compound  system  method  remark  result
gas-phase reaction Rh(acac)(C2H4)2 + H2 → RhH(C2H4)2 + Hacac  acac: acetylacetonato  ωB97M-V//PBE0-D3(BJ)  not checked against measurements; the saddle lies below the separated products; oxidative addition wasn't searched  activation enthalpy at 298 K (one step, from separated reactants) 121.2 kJ/mol; Gibbs energy of activation at 298 K and 1 bar (one step, from separated reactants) 149 kJ/mol; Gibbs energy of activation at 500 K and 1 bar (one step, from separated reactants) 170 kJ/mol; Gibbs energy of activation at 700 K and 1 bar (one step, from separated reactants) 193 kJ/mol
AlCl3 + SiH(CH3)3 → AlHCl2 + SiCl(CH3)3 (gas-phase ligand exchange)  -  transition-state theory with Eckart tunneling on ωB97M-V//ωB97X-D3(BJ)  not checked against measurements  log10 of the reaction probability per collision (100 °C, high-pressure limit) -10.7; log10 of the reaction probability per collision (200 °C, high-pressure limit) -9.5; log10 of the reaction probability per collision (300 °C, high-pressure limit) -8.8; log10 of the reaction probability per collision (400 °C, high-pressure limit) -8.2
individual H atom on a suspended, defect-free hexagonal bilayer SiO2 membrane  -  r2SCAN+rVV10  not checked against measurements; roughly relaxed, and needn't be a minimum or a saddle  energy relative to the free atom (held at the neck of the widest channel) -0.10 eV
NEt3 adsorbed on 4H-SiC(0001), with one OH on each top Si atom  coverage 1.02 per nm², intact  RPBE-D3//r2SCAN+rVV10  not checked against measurements; an idealized termination  adsorption energy (negative if bound) -0.53 eV
Si–F bond-breaking reaction of SiH(SiH3)2–F, a cluster model for Si following halogen-based etching, with OH⁻(aq)  3 further explicit waters, etchant at 1 mol/L, associative path  ωB97M-V/SMD//B3LYP-D4  this method missed its lab check  electronic energy of the reactant complex relative to the separated reactants -29.3 kJ/mol; electronic energy of the first transition state relative to the separated reactants (Si-O forms and 2 H transfers) -28.0 kJ/mol; electronic energy of the intermediate relative to the separated reactants (adduct) -92.9 kJ/mol; electronic energy of the second transition state relative to the separated reactants (Si-F breaks) -83.1 kJ/mol; electronic energy of the product complex relative to the separated reactants -98.8 kJ/mol
bare Mo(110) surface  reaction MoCl5 → MoCl4* + Cl* at a full inhibitor layer of butanal (bound by butanal → C4H7O* + ½ H2; 5.9 per nm²), 1.54 nm² cell  rev-vdW-DF2//r2SCAN+rVV10  not checked against measurements; other bonds change too; the inhibitors move aside, over an unknown barrier  reaction energy (from the separated reactants to the adsorbed products) -1.11 eV
intermediate IM2 in the attack of HF on In(OH)2(H2O)-PH2 (a molecular model of InP) leading to In–P cleavage in water  no further explicit waters, etchant at 1 mol/L, a path on which the metal first binds the new group; at this point: with the bond whole and a new group other than water on the metal  ωB97M-V/SMD//B3LYP-D4  -  In-P Wiberg bond order (bond to the leaving group) 0.47; intrinsic atomic orbital charge on the central In 1.53 e; intrinsic atomic orbital charge on the leaving P 0.21 e; In-F Wiberg bond order (new bond) 0.42
Sc-substituted m-phase ZrO2 (P21/c) with a Sc cation fraction of 6.25% and a compensating O-vacancy fraction of 1.56%  stress-free, one quasi-random Zr30Sc2O63 cell  HSE  -  mean static permittivity (at fixed strain) 18.9; lowest principal static permittivity (at fixed strain) 16.3; middle principal static permittivity (at fixed strain) 19.6; highest principal static permittivity (at fixed strain) 20.9